Simulation summary

* zinc oxide, Mo substitutional on Zn (Mo<sub>Zn</sub>), charge +2, spin 1, about C3v symmetry, nucleus: O with 3 Zn at 1.97 Å and 1 Mo at 2.19 Å, 2.19 Å from the atom with the most spin: PBEsol on HSE06 geometries isotropic ¹⁷O hyperfine coupling a 0.84 MHz, axial ¹⁷O hyperfine coupling b (A∥ = a + 2b) 1.19 MHz, quadrupole coupling eQVzz/h of ¹⁷O 0.55 MHz, net spin on the atom (in its Voronoi cell) 0.036 electrons
* hafnium oxide [Pca2<sub>1</sub>], C–F complex (C<sub>O</sub>–F<sub>O</sub>), charge +2, spin 1/2, on the O site with 3 Hf at a mean 2.10 Å and the O site with 3 Hf at a mean 2.10 Å, about C1 symmetry, nucleus: O with 1 C at 1.43 Å and 2 Hf at 2.06 to 2.19 Å, 1.43 Å from the atom with the most spin: r²SCAN on HSE06 geometries (remark: the electron may be partly the host's own; in a test radical the isotropic part was over 25% off the all-electron value) isotropic ¹⁷O hyperfine coupling a -28.8 MHz, axial ¹⁷O hyperfine coupling b (A∥ = a + 2b) -22.1 MHz
* beta-gallium oxide [C2/m], Ca–Li complex (Ca<sub>Ga</sub>–Li<sub>Ga</sub>), charge 0, spin 1/2, on the Ga site with 4 O at a mean 1.84 Å and the Ga site with 6 O at a mean 2.00 Å, about C1 symmetry, nucleus: O with 1 O at 1.31 Å, 1 Ga at 2.18 Å and 1 Ca at 2.43 Å, with the most spin: r²SCAN on HSE06 geometries (remark: in a test radical the isotropic part was over 25% off the all-electron value) isotropic ¹⁷O hyperfine coupling a -73.4 MHz, axial ¹⁷O hyperfine coupling b (A∥ = a + 2b) -89.9 MHz
* alpha-quartz SiO2 [P3221], Hg on Si's site, charge -1, spin 1/2, about C2 symmetry, nucleus: O with 1 Si at 1.59 Å and 1 Hg at 1.98 Å, 1.98 Å from the atom with the most spin, mean of 2 alike: PBEsol on HSE06 geometries isotropic ¹⁷O hyperfine coupling a -7.86 MHz, axial ¹⁷O hyperfine coupling b (A∥ = a + 2b) -20.0 MHz, quadrupole coupling eQVzz/h of ¹⁷O -6.22 MHz, net spin on the atom (in its Voronoi cell) 0.122 electrons
* alpha-Al2O3 [R-3c], N on O's site next to Zr on Al's site, charge -1, spin 1/2, about C1 symmetry, nucleus: O with 3 Al at 1.80 to 1.95 Å and 1 Zr at 2.09 Å, 2.09 Å from the atom with the most spin: HSE06 isotropic ¹⁷O hyperfine coupling a -0.72 MHz, axial ¹⁷O hyperfine coupling b (A∥ = a + 2b) -6.48 MHz, quadrupole coupling eQVzz/h of ¹⁷O 2.27 MHz, field-gradient asymmetry η 0.52, net spin on the atom (in its Voronoi cell) 0.070 electrons, net p spin on the atom (in its PAW sphere) 0.017 electrons
* hexagonal lanthanum oxide [P-3m1], Hf–vacancy complex (Hf<sub>La</sub>–v<sub>O</sub>), charge -3, spin 1, on the O site with 4 La at a mean 2.39 Å, about Cs symmetry, nucleus: O with 1 Hf at 2.04 Å and 4 La at 2.36 to 3.16 Å, 4.58 Å from the atom with the most spin, mean of 2 alike: PBEsol on HSE06 geometries (remark: the ground state is unsure) isotropic ¹⁷O hyperfine coupling a 0.03 MHz, axial ¹⁷O hyperfine coupling b (A∥ = a + 2b) -0.96 MHz, quadrupole coupling eQVzz/h of ¹⁷O -2.12 MHz, net spin on the atom (in its Voronoi cell) 0.038 electrons
* Si2N2O [Cmc21], Mn on Si's site, charge 0, spin 3/2, about C1 symmetry, nucleus: O with 1 Si at 1.62 Å and 1 Mn at 1.77 Å, 1.77 Å from the atom with the most spin: DD-PBE0 on HSE06 geometries isotropic ¹⁷O hyperfine coupling a -6.73 MHz, axial ¹⁷O hyperfine coupling b (A∥ = a + 2b) -4.56 MHz, quadrupole coupling eQVzz/h of ¹⁷O -3.71 MHz, net spin on the atom (in its Voronoi cell) 0.080 electrons
* MgO [Fm-3m], Na on Mg's site next to Na on Mg's site, charge -1, spin 1/2, about C2v symmetry, nucleus: O with 6 Mg at 2.11 to 2.19 Å, 2.64 Å from the atom with the most spin: r²SCAN on HSE06 geometries (remark: HSE06, which gave the structure, may spread the hole too far; in a test radical the isotropic part was over 25% off the all-electron value) isotropic ¹⁷O hyperfine coupling a -26.8 MHz, axial ¹⁷O hyperfine coupling b (A∥ = a + 2b) -28.5 MHz
* monoclinic zirconia [P2<sub>1</sub>/c], Ca–vacancy complex (Ca<sub>Zr</sub>–v<sub>O</sub>), charge +1, spin 1/2, on the O site with 3 Zr at a mean 2.09 Å, about C1 symmetry, nucleus: O with 3 Zr at 2.05 to 2.22 Å, 2.53 Å from the atom with the most spin: DD-PBE0 on HSE06 geometries (remark: this charge is never the stable one) isotropic ¹⁷O hyperfine coupling a -18.4 MHz, axial ¹⁷O hyperfine coupling b (A∥ = a + 2b) -17.6 MHz, quadrupole coupling eQVzz/h of ¹⁷O -1.95 MHz, net spin on the atom (in its Voronoi cell) 0.104 electrons
* tetragonal strontium titanate [I4/mcm], Re substitutional on Ti (Re<sub>Ti</sub>), charge +1, spin 1, about C1 symmetry, nucleus: O with 1 Ti at 1.91 Å, 1 Re at 2.00 Å and 2 Sr at 2.75 to 2.77 Å, 2.0 Å from the atom with the most spin: PBEsol on HSE06 geometries (remark: some of the distortion may be the host's own) isotropic ¹⁷O hyperfine coupling a 2.28 MHz, axial ¹⁷O hyperfine coupling b (A∥ = a + 2b) 1.84 MHz, quadrupole coupling eQVzz/h of ¹⁷O -2.41 MHz, net spin on the atom (in its Voronoi cell) 0.072 electrons
* ordered Hf<sub>0.5</sub>Zr<sub>0.5</sub>O<sub>2</sub> [Pc], Al–C complex (Al<sub>Hf</sub>–C<sub>O</sub>), polar orthorhombic phase, Hf and Zr in alternate (001) planes, charge 0, spin 1/2, on the O site with 2 Hf and 1 Zr at a mean 2.11 Å, about C1 symmetry, nucleus: O with 1 Hf at 2.03 Å and 2 Zr at 2.04 to 2.13 Å, 3.06 Å from the atom with the most spin: HSE06 isotropic ¹⁷O hyperfine coupling a -10.1 MHz, axial ¹⁷O hyperfine coupling b (A∥ = a + 2b) -1.95 MHz, quadrupole coupling eQVzz/h of ¹⁷O -0.66 MHz, field-gradient asymmetry η 0.74, net spin on the atom (in its Voronoi cell) 0.016 electrons, net s spin on the atom (in its PAW sphere) 0.001 electrons
* rutile TiO2 [P42/mnm], Ru on Ti's site, charge +3, spin 1/2, about Cs symmetry, nucleus: O with 3 Ti at 1.84 to 2.01 Å, 4.6 Å from the atom with the most spin, mean of 4 alike: HSE06 isotropic ¹⁷O hyperfine coupling a -0.89 MHz, axial ¹⁷O hyperfine coupling b (A∥ = a + 2b) -0.56 MHz, quadrupole coupling eQVzz/h of ¹⁷O 1.77 MHz, field-gradient asymmetry η 0.80, net spin on the atom (in its Voronoi cell) 0.003 electrons, net p spin on the atom (in its PAW sphere) 0.002 electrons
* argutite (germanium dioxide), Cu substitutional on Ge (Cu<sub>Ge</sub>), charge +1, spin 2, about C2v symmetry, nucleus: O with 2 Ge at 1.86 Å and 1 Cu at 1.94 Å, 1.94 Å from the atom with the most spin, mean of 2 alike: PBEsol on HSE06 geometries (remark: not a gapped ground state in this method) isotropic ¹⁷O hyperfine coupling a -20.7 MHz, axial ¹⁷O hyperfine coupling b (A∥ = a + 2b) -4.78 MHz, quadrupole coupling eQVzz/h of ¹⁷O 7.79 MHz, net spin on the atom (in its Voronoi cell) 0.161 electrons
* bixbyite indium oxide, Os substitutional on In (Os<sub>In</sub>), charge +1, spin 1, on the In site with 6 O at a mean 2.18 Å, about Ci symmetry, nucleus: O with 1 Os at 1.99 Å and 3 In at 2.22 to 2.29 Å, 1.99 Å from the atom with the most spin, mean of 2 alike: r²SCAN on HSE06 geometries (remark: in a test radical the isotropic part was over 25% off the all-electron value) isotropic ¹⁷O hyperfine coupling a -6.88 MHz, axial ¹⁷O hyperfine coupling b (A∥ = a + 2b) 3.68 MHz
* zircon-type hafnium silicate, vanadium substitutional on Hf, charge -1, spin 1, about Cs symmetry, nucleus: O with 1 Si at 1.59 Å and 1 Hf at 2.00 Å, 2.7 Å from the atom with the most spin: r²SCAN on HSE06 geometries (remark: in a test radical the isotropic part was over 25% off the all-electron value) isotropic ¹⁷O hyperfine coupling a -8.22 MHz, axial ¹⁷O hyperfine coupling b (A∥ = a + 2b) -1.93 MHz
* zircon-type ZrSiO<sub>4</sub>, La–H complex (La<sub>Zr</sub>–H<sub>i</sub>), charge +2, spin 1, about C1 symmetry, nucleus: O with 1 Si at 1.64 Å and 1 Zr at 2.09 Å, 6.8 Å from the atom with the most spin: PBEsol on HSE06 geometries (remark: the defect's images may have set the spin's place) isotropic ¹⁷O hyperfine coupling a -20.2 MHz, axial ¹⁷O hyperfine coupling b (A∥ = a + 2b) -33.1 MHz, quadrupole coupling eQVzz/h of ¹⁷O -5.99 MHz, net spin on the atom (in its Voronoi cell) 0.419 electrons